Calculated properties

Crystal; System; Theory; Remark; Ionization potential [eV]
CdI2 (cadmium iodide); free-standing 2D crystal, +1.6% biaxial strain in its plane; DFT-HSE06; -; 7.08
ordered Sn0.5Ge0.5Se; free-standing 2D crystal; RPBE; doubtful; 4.87